Computed values

Task: estimate the rev-vdW-DF2 result for TaSnS4 (space group No. 187).
Answer: wavenumber of the lowest-lying optical phonon at the Brillouin zone centre (negative if imaginary) -26.81 cm^-1

Q: What does PBE+D3(BJ) give for CdZnNCl (space group No. 156)?
A: The wavenumber of the lowest-lying optical phonon at the Brillouin zone centre (negative if imaginary) is 57.61 cm^-1.

Q: What does GGA-PBEsol give for Zr2Rh (space group No. 140) ((001) in-plane biaxial strain of -1.5%)?
A: The wavenumber of the lowest-lying optical phonon at the Brillouin zone centre (negative if imaginary) is 96.96 cm^-1.

Q: What does GFN1-xTB (tight binding) give for CSi9 (space group No. 119)?
A: The wavenumber of the lowest-lying optical phonon at the Brillouin zone centre (negative if imaginary) is 102.3 cm^-1.

Task: estimate the PET-MAD-S 1.6+D3(BJ) (machine-learned potential) result for HfSnO4 (space group No. 65) (uniaxially strained by +2.4% along [001], zero transverse strain).
Answer: wavenumber of the lowest-lying optical phonon at the Brillouin zone centre (negative if imaginary) 117.2 cm^-1

Q: What does PBE+D3(BJ) give for NbPtS2Se2 (space group No. 10)?
A: The wavenumber of the lowest-lying optical phonon at the Brillouin zone centre (negative if imaginary) is -142.7 cm^-1.

Task: estimate the optB86b-vdW result for ordered Ge0.75Si0.25 (space group No. 156).
Answer: wavenumber of the lowest-lying optical phonon at the Brillouin zone centre (negative if imaginary) 55.64 cm^-1

Q: What does DFT-LDA give for ordered HgSe0.5S0.5 (space group No. 115)?
A: The wavenumber of the lowest-lying optical phonon at the Brillouin zone centre (negative if imaginary) is 20.15 cm^-1.

Q: What does GGA-PBE give for LiPdO6Cl (space group No. 149)?
A: The wavenumber of the lowest-lying optical phonon at the Brillouin zone centre (negative if imaginary) is 108.5 cm^-1.

Q: What does GGA-PBEsol give for HfZrSi2S8 (space group No. 119)?
A: The wavenumber of the lowest-lying optical phonon at the Brillouin zone centre (negative if imaginary) is -55.53 cm^-1.

Task: estimate the PBE+D3(BJ) result for W2SSe3 (space group P3m1).
Answer: wavenumber of the lowest-lying optical phonon at the Brillouin zone centre (negative if imaginary) 27.55 cm^-1, ⟨ε∞⟩ 12.79 and mean long-wavelength refractive index 3.576

Q: What does r²SCAN give for NiAl (space group R-3m)?
A: The wavenumber of the lowest-lying optical phonon at the Brillouin zone centre (negative if imaginary) is 199.3 cm^-1.